In6PAs2Sb3 (P1) by r2SCAN meta-GGA => lattice parameter along the a axis 4.454 angstrom, b 7.741 angstrom, unit cell dimension c 11.78 angstrom
monoclinic Rb2VF2Cl4 (C2/m), S_{Cl} (site 1 of 2), 1 in 16 by r2SCAN meta-GGA => lattice parameter along the a axis 9.188 angstrom, b 10.01 angstrom, unit cell dimension c 6.734 angstrom, mean separation between the doped site and its nearest neighbour (NN) 2.056 angstrom, ΔV/V (per-atom volumes) 0.107 %